chalcopyrite As2MgSn / DFT-LDA / net magnetic moment 0.00 μB per atom
cubic InNbRh2 (Fm-3m) / r2SCAN+rVV10 / volume 16.1 Å³ per atom